DFT results

DFT (PBEsol) gives Mg2 O8 S1 Te1 (No. 115) an enthalpy of formation of -1.7 eV atom⁻¹. WC gives Al1 Au2 (No. 194) (remark: doubtful: it includes the strain energy of another functional's geometry) an enthalpy of formation of -0.3 eV atom⁻¹. In the lab, Al1 Au2 (γ) shows a formation enthalpy of -104.7 kJ/mol, or -0.3617 eV/atom. DFT (PBEsol) gives Bi3 Pd1 Sn3 (No. 107) an enthalpy of formation of -0.1 eV atom⁻¹. DFT (PBEsol) gives As4 Ge1 Hg2 Si1 (No. 39) an enthalpy of formation of 0.1 eV atom⁻¹. MS-PBEl gives C8H6Br2N2 (Pca21) (remark: doubtful: it includes the strain energy of another functional's geometry) an enthalpy of formation of 0.0 eV atom⁻¹. DFT (PBEsol) predicts that Ag2 Bi2 Ca2 S3 Se3 (No. 6) has an enthalpy of formation of -0.8 eV atom⁻¹. MACE-MPA-0 (machine-learned potential) gives Ba4 Co1 Pd1 Sr6 (No. 47) an enthalpy of formation of 0.0 eV atom⁻¹. hybrid DFT (HSE06) gives Sc2ZrAs3 (I4/mmm) (remark: doubtful: it includes the strain energy of another functional's geometry) an enthalpy of formation of -1.5 eV atom⁻¹.